Simulation summary

PtNi3Al4 in I4/mmm, (100) surface, 10.3 Å film by HISS → calculated band gap 0.0 eV
rhombohedral AlGa2InO6 in R-3, (11-20) face, d_slab = 10.3 Å by HSE03 → calculated band gap 3.6 eV
monoclinic Hg2Cd2MgO5 in C2/m by HSE06 → calculated band gap 0.0 eV
orthorhombic PdTl2ClBr3 in Amm2 by optB88-vdW → calculated band gap 0.9 eV
tetragonal Ga4Co5Mg in P4/mmm, (110) face, d_slab = 8.1 Å by HISS → calculated band gap 0.0 eV
NaN3 in R-3m by LDA → calculated band gap 4.1 eV
rhombohedral In3Au3Sb in R-3, (10-11) face, d_slab = 13.2 Å by r2SCAN → calculated band gap 0.0 eV
tetragonal Ni2RhPdAsP in P4mm by HSEsol → calculated band gap 0.0 eV